Computed values

When Nb2PbBaO6 (P4mm) (under biaxial strain of -1% in the (001) plane) is calculated with CHGNet 0.3.0 (machine-learned potential), the strain energy per atom is 1.338 meV/atom and the direction-averaged in-plane stress σ_ip (positive for tension) is -1.512 GPa. We ran PBE on V2CO (R-3m) (under biaxial strain of -3% in the (0001) plane) and found that its V/N is 9.0 Å³/atom. When HZO (P-4m2) ([001]–[110] shear strain: +3%) is calculated with HSE06@PBE, the calculated E_g (direct) is 6.415 eV. When Sr2ZrSnO6 (P4/mmm) is calculated with LAK, the calculated band-gap energy is 3.85 eV. When TiSeN2S (I-4m2) is calculated with PBE, the V/N is 14.8 Å³/atom. We ran PBE on ZrCaNP (R3m) and found that its electronic DOS in a window of about ±0.2 eV centered on the Fermi energy is 0.160 states/eV per atom and its avg. Fermi velocity v_F is 5.262 10⁵ m/s. When rock-salt PbSe (Fm-3m) (started as R3m) is calculated with r2SCAN+rVV10+SOC, the total-energy difference E − E_Cmcm is -25.17 meV/atom. When Fe3Mo3Ge2 (Pmmm) (uniaxial strain ε = -4.5% along [100]) is calculated with LDA (remark: doubtful), the magnetization M is 0.41 μB/atom.